r2SCAN-D4//ωB97X-D3(BJ) run on the gas-phase ion-pair formation e⁻ + Ti(SiH3)(OMe)3 → Ti(SiH3)(OMe)2⁺ (rearranged) + OCH3⁻ + e⁻ (remark: not checked against measurements; a ground state's spin is unsure) finished: Eth (thermochemical, 0 K) = 9.86 eV
PBE0-D3(BJ)//ωB97X-D3(BJ) run on the gas-phase ion-pair formation e⁻ + CFI2 → CI2⁺ + F⁻ + e⁻ (remark: not checked against measurements) finished: Eth (thermochemical, 0 K) = 9.22 eV